Computed values

Crystal & Space group & Theory & E$_{form}$ [eV atom⁻¹] \\
\hline
Mg$_6$Ba$_2$Si$_3$ & No. 12 & r²SCAN & -0.14 \\
Al$_4$Au$_4$La$_3$ & No. 71 & r²SCAN & -0.80 \\
Cs3Eu4CdMo8O32 & P1 & r²SCAN & -2.45 \\
Mg$_{16}$SbS$_{15}$ & No. 42 & r2SCANh & -1.54 \\
Ti$_{16}$C$_8$BiAs$_7$ & No. 187 & r²SCAN & -0.94 \\
SnTe3 & P4/mmm & r2SCAN+rVV10 & -0.09 \\
MgCu$_2$O$_4$ & No. 141 & r2SCAN+U+rVV10 & -1.22 \\
Sc2BiSe & P-6m2 & r2SCAN+rVV10 & -1.30 \\